Simulation summary

(010)-oriented CuP4 surface in P21/c, No. 14, t_film = 9.7 Å | HISS (remark: doubtful: it includes the strain energy of another functional's geometry) | surface energy: 0.63 J/m2
La3Zn8GaIn3 in P-1, middle pair | HSE12 | density of states within about 0.4 eV of the Fermi level: 0.311 states/eV per atom
RbMgCl3 in Pm-3m, Pb substituting for Mg, 1 in 7 | DFT-r2SCAN | substitution energy: 2.90 eV
Y5Cu4Al in P4/mmm, No. 123 | DFT-HSE06 | density of states within about 0.2 eV of the Fermi level: 0.496 states/eV per atom
Ti7Mn2 in C2/m, No. 12 | r2SCAN-L (remark: doubtful: it includes the strain energy of another functional's geometry) | formation energy: -0.13 eV/atom
HfZr3S8 in R-3m | HSE06+D3 | calculated band gap: 1.74 eV
(001)-oriented Ba2CuO4 surface in I4/mmm, No. 139, t_film = 19.1 Å | rev-vdW-DF2 | work function: 3.42 eV
C15 TiCo2 in Fd-3m | r2SCAN+rVV10 | density of states within about 0.4 eV of the Fermi level: 1.309 states/eV per atom
PtAuGa2, (110)-oriented film, thickness ≈ 9 Å, indices referred to the ordered cell, In substituted for the outermost Ga | DFT-PBEsol | mean distance to the nearest neighbour: 2.552 Å | height between the outermost atoms: 8.752 Å | distance from a replaced site to the nearest atom of the rest of the film: 2.697 Å
Ni7AgB4 in Imma, No. 74, intermediate pair | HSE12s | density of states within about 0.4 eV of the Fermi level: 0.346 states/eV per atom
Pt8In in I4/mmm, No. 139 | LDA (VWN) | density of states within about 0.4 eV of the Fermi level: 1.003 states/eV per atom
TiMn2Ge in Fm-3m, Mg substituting for Ti, 1 in 8 | GAM (remark: doubtful: it includes the strain energy of another functional's geometry) | substitution energy: 0.86 eV
epsilon-InSe in P-6m2, No. 187, Be dopant on a Se site (BeSe) (site 2 of 2), site fraction 1/16 | HSE06+D3(BJ) | calculated gap between filled and empty levels: 0.000 eV
YCo3Ga2 in P6/mmm, No. 191, neutral Ga self-interstitial (Ga(i)), supercell of 36 atoms | DFT-HSE06 | density of states within about 0.4 eV of the Fermi level: 0.272 states/eV per atom
SrMg11Pt in C2/m, No. 12 | DFT-PBEsol | density of states within about 0.4 eV of the Fermi level: 0.498 states/eV per atom
MoAl2 in Cmcm, (001) surface, 7.3 Å film | DFT-HSE06 | density of states within about 0.2 eV of the Fermi level: 0.489 states/eV per atom
(100)-oriented BeCN2 surface in I-4m2, No. 119, t_film = 14.8 Å | MGGAC | electron affinity: 1.74 eV
Mg3Y3CuZnGa in P3, No. 143 | r2SCAN+D3(BJ)-ATM | density of states within about 0.4 eV of the Fermi level: 0.692 states/eV per atom
Y3ZrIr8 in Cm, No. 8, neutral Ir vacancy (VIr) (site 2 of 4), 36-atom host supercell, chemical potentials taken from the elemental phases | SevenNet-l3i5 (machine-learned potential) | formation energy: 2.18 eV
AlPSe3 in R3, No. 146 | HSE06+D3(BJ) | calculated band gap: 1.11 eV
Ir3Ni3GeSi5 in Pmm2, No. 25 | DFT-PBEsol | formation energy: -0.49 eV/atom
La3Ga in P63/mmc, No. 194, Al dopant on a Ga site (AlGa), site fraction 1/6 | DFT-HSE06 | density of states within about 0.4 eV of the Fermi level: 0.824 states/eV per atom
Ti7VMo4Co4 in Immm, No. 71, near pair | DFT-r2SCAN | density of states within about 0.4 eV of the Fermi level: 0.759 states/eV per atom | interaction energy of the pair (negative for attraction): 0.018 eV
Zr4CoGa in P4/mcc, No. 124 | PET-OMat-S (machine-learned potential) | elastic constant C11: 153.8 GPa | elastic constant C12: 87.31 GPa | elastic constant C13: 64.64 GPa | elastic constant C33: 142.4 GPa | elastic constant C44: 41.27 GPa
Ti2Ru in Cmcm, neutral Ru vacancy, 36-atom cell | r2SCAN+D3(BJ)-ATM | density of states within about 0.4 eV of the Fermi level: 0.789 states/eV per atom
AgRh3Ni3Pt2 in Cm, No. 8 | MS-B86bl | magnetic moment: 0.55 μB/atom
(10-11)-oriented Au6Cu7 surface in R-3m, No. 166, t_film = 12.6 Å | DFT-r2SCAN | mean distance to the nearest neighbour: 2.551 Å | distance between the film's outermost nuclei: 11.83 Å | shortest distance between two atoms: 2.436 Å
Cu2SnCl6 in R3 | HSE06+D3 | lattice constant a: 6.413 Å | lattice constant c: 18.36 Å | density: 3.494 g/cm³ | mean distance to the nearest neighbour: 2.275 Å | mean spacing of the layers: 6.119 Å
FrLuS2, (11-20) film, about 8 Å thick (on the ordered crystal's own axes), with Cs for the outermost Fr | DFT-HSE06 | calculated band gap: 3.31 eV
CsAgS3 in C2/c, (001) surface, 10.3 Å film | r2SCAN+D3(BJ) | electron affinity: 2.95 eV
Sr3CaAg4 in P4/mmm, No. 123, Pb dopant on an Ag site (PbAg), site fraction 1/16 | DFT-HSE06 | density of states within about 0.4 eV of the Fermi level: 0.564 states/eV per atom
(100)-oriented ZrPS surface in P4/nmm, No. 129, t_film = 5.3 Å | DFT-PBEsol | surface energy: 1.29 J/m2